Simulation summary

1. NbRu2Al (Fm-3m), +1% uniaxial strain along [111]: GGA-PBEsol (remark: without LO-TO splitting) highest Γ-point phonon frequency 309 cm-1